First-principles data

| formula | space group | functional | remark | ΔH_mix relative to ScZn2SbO6 (R3) and ScZn2SbS6 (R3) [meV atom⁻¹] |
|---|---|---|---|---|
| Zn2ScSbS5O | P1 | LDA | doubtful: it includes the strain energy of another functional's geometry | 31.84 |